Simulation summary

Ti₂ZnN MAX phase by DFT (r2SCAN) → lattice constant a 3.004 Å, lattice constant c 13.32 Å, density 5.588 g/cm³, mean distance to the nearest neighbour 2.252 Å
diiron silicide (space group P3̄m1, No. 164), +0.5% equibiaxial strain in (0001) by MS1 (remark: doubtful) → calculated band gap 0.00 eV
MnRh₅ (space group Cmmm, No. 65) by LAK (remark: doubtful: it includes the strain energy of another functional's geometry) → energy of formation -0.12 eV/atom
ZrTiN2 (space group C2), -1.5% biaxial strain in the (010) plane by DFT-PBEsol → volume 10.4 Å³/atom